vdW-DF2 predicts that HTaO3 [R-3c, rhombohedral] has a volume of 9.5 Å³ per atom.